Within r²SCAN, the (110) surface of MoReS2Te2 in Imm2 (5.0 Å film) (remark: doubtful: it includes the strain energy of another functional's geometry) is found to have a surface energy of 0.50 J m⁻². ordered Hf0.5Ti0.5GeSi in F222 was studied in GGA-PBEsol, where its D(E) averaged from about 0.2 eV below to about 0.2 eV above EF equals 0.339 states/eV per atom.